With PET-OMat-S (machine-learned potential), we obtain for HfK2Se4Sn in #65 (P2/m ordered phase, 62% dissimilar pairs) an E_rel (reference: P2/m ordering, 46% unlike pairs) of 250.3 meV/atom.

Calculations on Na2TlInBr4 in Imma with OFR2 (remark: doubtful: it includes the strain energy of another functional's geometry) yield an E_rel (reference: P2/m ordering, 46% unlike pairs) of 3.200 meV/atom.